1. AsCoMnO5 (space group C2/c): r2SCAN+U density 4.76 g/cm3, formation energy ΔE_cp relative to the most competing phases 11 meV/atom
2. ThTiO4 (space group P21/c): r²SCAN density 7.56 g/cm3, formation energy ΔE_cp relative to the most competing phases 38 meV/atom, cohesion energy 7.37 eV/atom
3. CuSi2N3 (space group Imm2): r²SCAN density 4.60 g/cm3, formation energy ΔE_cp relative to the most competing phases 148 meV/atom, cohesion energy 5.45 eV/atom
4. CuGaPt2 (space group I4/mmm): r²SCAN density 15.60 g/cm3, cohesion energy 5.04 eV/atom, DOS at E_F 0.24 per eV per atom
5. KLaO4Tc (space group P4/nmm): r2SCAN+rVV10 density 5.55 g/cm3, formation energy ΔE_cp relative to the most competing phases -7 meV/atom, cohesion energy 5.82 eV/atom
6. BiCaPd (space group Pnma): PBE density 7.94 g/cm3, formation energy ΔE_cp relative to the most competing phases -83 meV/atom, cohesion energy 3.47 eV/atom, DOS at E_F 0.51 per eV per atom
7. Sr5LaFeO8 (space group I4mm): r2SCAN+U density 5.35 g/cm3
8. Ca(OH)2·3H2O (space group P1): r2SCAN+D3 density 2.00 g/cm3